Computed values

## rutile tin(IV) oxide in P42/mnm, Nb atom occupying a Sn lattice site adjacent to a Zn atom occupying a Sn lattice site, charge 0, spin 1/2, about Cs symmetry, nucleus: Sn with 6 O at 2.01 to 2.08 Å, 4.7 Å from the atom with the most spin
HSE06 results
remark: the isotropic part lacks core polarization
isotropic ¹¹⁹Sn hyperfine coupling constant A_iso: 14.7 MHz
¹¹⁹Sn dipolar hyperfine coupling T (A∥ = a_iso + 2T): 0.33 MHz